LAK on r2SCAN geometries gives a Zn atom (bonded to 5 O at 1.95 to 2.12 Å) in low-density amorphous structure of InGaZnO₄ at 5.24 grams per cubic centimetre (pristine, quenched model 7) (remark: such values missed their lab check; a learned potential made the glass) a quadrupole coupling C_Q of ⁶⁷Zn of 9.6 MHz.